r²SCAN run on corundum (Al2O3), (C_O–Hf_Al) defect complex, charge 0, C1 symmetry, local vibrational mode: the only one (remark: its lab check passed, but had no case like this) finished: harmonic wavenumber = 951 cm-1, harmonic wavenumber (¹³C in place of ¹²C at the defect's C) = 924 cm-1
rev-vdW-DF2 run on bare iridium (111) substrate, band of the skeletal bend at C bonded to three C and Pt (mixed with the skeletal bend at Ir bonded to C and 9 Ir; skeletal bend at CH bonded to two C, Ir and Pt; the highest in wavenumber of 3 such; one mode per cell) at the reacting site after the step Pt(MeCp)Me3 → C9H15Pt* + H* (Pt(MeCp)Me3 dissociates at a C-H bond of the ring's methyl), computational cell 1.0 nm² in area (remark: such values missed their lab check in r2SCAN+rVV10; the product may have lower forms) finished: harmonic wavenumber = 628 cm-1
rev-vdW-DF2 run on a-SiO2 surface at a coverage of 4.1 OH/nm², band of the symmetric N-C stretch of CH3 bonded to N (2 modes per cell) at the reacting site before the step O-H* + O-Hf(C5H5)(NMe2)2* → (O)2Hf(C5H5)(NMe2)* + HNMe2 (earlier: HfCp(NMe2)3 binds at O-H and loses NMe2 as HNMe2), computational cell 1.5 nm² in area (remark: such values missed their lab check in r2SCAN+rVV10; one small patch, and a learned potential made the glass) finished: harmonic wavenumber (intensity-weighted mean) = 918 cm-1
r²SCAN+rVV10 run on otherwise clean Si(111)-2×2 with adatoms, band of the Ge-H stretch of GeH bonded to three Si (one mode per cell) at the reacting site before the step Cl* + H* → HCl(g) (at an adatom and the nearest rest atom (Si-Cl and Ge-H)), computational cell 1.5 nm² in area finished: harmonic wavenumber = 2072 cm-1, anharmonic wavenumber (Morse estimate) = 1994 cm-1, harmonic wavenumber with D in place of H = 1475 cm-1
RPBE at r²SCAN's lattice run on ZB InP, (N_P–H_i) defect complex, charge +1, C3v symmetry, local vibrational mode: the highest of 4, mainly a stretch of N-H finished: harmonic wavenumber (64-site cell, one k-point) = 3286 cm-1
r²SCAN run on bixbyite In2O3, (F_O–Si_In) defect complex, charge +2, C1 symmetry, local vibrational mode: the 5th highest of 5, in a phonon gap (remark: its lab check passed, but had no case like this; may lie within the host's longitudinal optical band) finished: harmonic wavenumber = 270 cm-1, harmonic wavenumber (³⁰Si in place of ²⁸Si at the defect's Si) = 269 cm-1
RPBE at r²SCAN's lattice run on 3C-CSi, (C_Si–V_Si) defect complex, 3C polytype, charge -1, Cs symmetry, local vibrational mode: the 2nd highest of 3, in a phonon gap (remark: its lab check passed, but had no case like this) finished: harmonic wavenumber = 700 cm-1
PBEsol at r²SCAN's lattice run on zinc-blende GaAs [F-43m], Si on As's site next to a vacancy of Ga, charge -2, C3v symmetry, local vibrational mode: the only one, 2-fold degenerate finished: harmonic wavenumber (64-site cell, one k-point) = 354 cm-1